When intermetallic Ba4Pd5Rh3Cd4 (space group Cm, #8) is calculated with HSE06 (remark: doubtful: it includes the strain energy of another functional's geometry), the ΔE_mix vs. Pmmn BaPd2Cd and Pmmn BaRh2Cd is 26.66 meV/atom.